formula, space group, theory, remark, enthalpy of mixing ΔH_mix from the I4/m end members Rb2TeBr6 and Rb2TeCl6 [meV atom⁻¹]
Rb2TeBr5Cl, I4, r2SCAN+D3(BJ)-ATM, doubtful: it includes the strain energy of another functional's geometry, 3.857